Formula & Space group & Functional & Result \\
\hline
Y$_{6}$Al$_{11}$GeN$_{18}$ & P1, #1 & r2SCANh & theoretical energy gap including spin-orbit interaction 1.48 eV; D$_{calc}$ 4.28 g cm⁻³; signed distance to the hull of all other phases (positive above) 142 meV atom⁻¹ \\
NiCuH & P4/mmm, #123 & DFT-HSE06 & theoretical E$_{g}$ 0.00 eV \\